We ran AM05 on NaLiVBiO6 (R3) and found that its excess enthalpy over a mechanical mixture of R3 Li2VBiO6 and R3 Na2VBiO6 is -0.112 meV per atom.